Task: estimate the PBEsol result for the Ag$_5$Al$_4$ (110) surface [I4/mmm] (slab thickness = 12.3 Å) (remark: doubtful).
Answer: electronic DOS in a window of about ±0.2 eV centered on the Fermi energy 0.308 states/eV per atom

Q: What does PBEsol give for the MgRuIn$_2$ (010) surface [Cmcm] (slab thickness = 10.5 Å)?
A: The work function is 3.2 eV.

Q: What does HSE06 give for a neutral lanthanum antisite on the calcium site (LaCa) in BaCa$_2$LaAg$_4$ [R$\bar{3}$m] (32-atom supercell, elemental reference states) (remark: doubtful: it includes the strain energy of another functional's geometry)?
A: The energy of formation is 0.2 eV.

Q: What does r2SCAN give for Ta substituting for W in W2MoReS8 [Imm2] (1 in 4) (remark: doubtful: the average over energy may be far from the value at the Fermi level itself, and can even change the other way)?
A: The electronic DOS in a window of about ±0.4 eV centered on the Fermi energy is 0.287 states/eV per atom.

Q: What does PBEsol give for OsFeP$_2$ [Pmc2$_1$]?
A: The electronic DOS in a window of about ±0.4 eV centered on the Fermi energy is 0.449 states/eV per atom, the Hill shear modulus is 127.4 GPa, the Hill-averaged Young's modulus is 325.5 GPa, the maximum phonon frequency at Γ (simulation cell) is 481.4 cm⁻¹, the Poisson's ratio (Hill) is 0.277 and the polycrystalline longitudinal sound velocity is 6.283 km/s.

Q: What does r2SCAN give for a platinum atom occupying a silver lattice site (PtAg) (4-fold site) in Ag$_2$SiS$_3$ [P2$_1$/c] (1-in-8 replacement)?
A: The total magnetic moment per cell is 1 μB and the highest spin magnetic moment among all atomic sites is 0.364 μB.

Q: What does r2SCAN give for a nickel atom occupying a palladium lattice site (NiPd) (site 2 of 4) in LaY$_2$Pd$_9$ [P4/mmm] (1-in-18 replacement)?
A: The energy of substitution is 1.2 eV.

Q: What does HSEsol give for a bismuth atom occupying a niobium lattice site (BiNb) in NbRh [P4/mmm] (1-in-16 replacement)?
A: The electronic DOS in a window of about ±0.4 eV centered on the Fermi energy is 0.650 states/eV per atom.

Task: estimate the r2SCAN result for Ge$_2$C$_3$ [Cm].
Answer: density ρ 5.612 g cm⁻³, mean nearest-neighbour distance 1.743 Å, cell length a 10.39 Å, b 3.101 Å, cell parameter along the c axis 7.615 Å and ∠(a, c) of the conventional cell 119.0 degrees

Q: What does r2SCAN give for a neutral lanthanum monovacancy (VLa) (site 2 of 5) in MgLa$_{14}$Bi [P4/mmm] (periodic cell with 32 atoms)?
A: The average outward movement of the atoms coordinating the defect site is -0.042 Å and the largest displacement magnitude among host-lattice atoms is 0.425 Å.

Task: estimate the LDA result for the Hf$_3$Au$_5$ (110) surface [P4/mmm] (slab thickness = 7.4 Å).
Answer: work function 4.3 eV

Task: estimate the LDA result for hexagonal YSi$_2$.
Answer: electronic DOS in a window of about ±0.4 eV centered on the Fermi energy 0.520 states/eV per atom

Task: estimate the HSE06 result for a (010) film of TiSiO$_4$ (thickness ≈ 9 Å, indices referred to the ordered cell).
Answer: ionization potential (IP) 8.9 eV

Q: What does r²SCAN+SOC give for a neutral zinc antisite on the gold site (ZnAu) (4-fold site) in La$_2$RhAu$_3$Zn$_4$ [P$\bar{4}$m2] (30-atom supercell, elemental reference states) (remark: doubtful: it includes the strain energy of another functional's geometry)?
A: The energy of formation is 0.6 eV.

Task: estimate the HSE06 result for S substituting for P in Sr4PSe2 [Cmcm] (1 in 6).
Answer: electronic DOS in a window of about ±0.4 eV centered on the Fermi energy 0.362 states/eV per atom

Task: estimate the PBEsol result for the La$_5$YSb$_6$ (010) surface [C2/m] (slab thickness = 20.4 Å).
Answer: work function 3.5 eV

Task: estimate the HSE06 result for the CoVO$_4$ (100) surface [C2/m] (slab thickness = 11.0 Å).
Answer: mean nearest-neighbour distance 1.722 Å, distance between the top and bottom atomic planes of the slab 11.79 Å and shortest interatomic contact 1.549 Å

Task: estimate the r²SCAN+rVV10 result for a neutral Se vacancy (site 1 of 2) in Cr4BiSe8 [R-3m] (26-atom cell, from the pure elements) (remark: doubtful: it includes the strain energy of another functional's geometry).
Answer: energy of formation 1.3 eV

Q: What does r²SCAN+D4 give for a sulfur atom occupying a fluorine lattice site (SF) in LiBiF$_4$ [I4$_1$/a] (1-in-16 replacement)?
A: The energy of substitution is 5.3 eV.

Task: estimate the HSE06 result for Sr$_2$Au$_3$Ga$_6$ [P$\bar{6}$2m].
Answer: computed E$_{gap}$ 0.0 eV

Task: estimate the optB88-vdW result for cubic ZrC.
Answer: electronic DOS in a window of about ±0.4 eV centered on the Fermi energy 0.157 states/eV per atom

Task: estimate the LDA result for the Y$_6$CoCu$_5$ (001) surface [Immm] (slab thickness = 21.6 Å).
Answer: work function 3.5 eV

Q: What does optB88-vdW give for the (11-20) surface of Sr2AuN [R3m] (3.8 Å film)?
A: The ionization potential (IP) is 2.3 eV.

Task: estimate the PBEsol result for NiIn3AuAg [I4/mmm].
Answer: average volume per atom 19 Å³/atom